DFT results

At the GGA-PBEsol level, Ti3TaAl8 (Cm) shows a formation enthalpy of -0.39 eV per atom.
According to SevenNet-0 (machine-learned potential), Mg3In2SiO8 (Cm) has a formation enthalpy of -2.30 eV per atom.
According to GGA-PBE, the (010) facet of IrNiSi2 (Pmc2_1) (t_film = 11.9 Å) has a work function of 4.68 eV.
At the PET-OMat-S (machine-learned potential) level, W2P3N (Cm) shows an average volume per atom of 14.7 Å^3/atom.
At the LDA level, VGe2As (R3m) (remark: doubtful: it includes the strain energy of another functional's geometry) shows a formation enthalpy of 0.10 eV per atom.
According to GGA-PBEsol, Bi substituting for W (site 1 of 2) in WN (P63/mmc) (25% Bi) has a density of states N(E) averaged over approximately EF ± 0.4 eV of 0.352 states/eV per atom.
At the r2SCAN+D3(BJ) level, ordered In0.5Ga0.5S0.5Se0.5 (R3m) (remark: doubtful: it includes the strain energy of another functional's geometry) shows a formation enthalpy of -0.70 eV per atom.
According to MACE-MPA-0 (machine-learned potential), TiMo5 (P2/m) has a formation enthalpy of -0.10 eV per atom.